Computed values

We ran r2SCAN+rVV10 on Ag2AuSbTe4 [P2/m, #10] and found that its volume is 26.3 Å³ per atom.
We ran r2SCAN meta-GGA on La3Ga3Ge2 [Cmcm, #63] and found that its plasma frequency is 2.47 eV, its rms Fermi velocity is 3.44 ×10⁵ m/s, its resistivity times mean free path is 30.3 ×10⁻¹⁶ Ω m², its lowest plasma frequency is 2.32 eV, its highest plasma frequency is 2.58 eV and its resistivity times mean free path along best axis is 28.7 ×10⁻¹⁶ Ω m².
When Tl3Ce2PrS6 [C2/m, #12] is calculated with r2SCAN+rVV10, the mean electron effective mass is 7.30 electron masses.
When R-Nb2O5 [C2/m] is calculated with r2SCAN meta-GGA, the bulk over shear modulus is 2.88, the longitudinal sound speed is 7.19 km/s, the transverse sound speed is 3.51 km/s, the mean sound speed is 3.94 km/s, the Debye temperature is 486 K and the minimum lattice thermal conductivity is 1.4 W/(m K).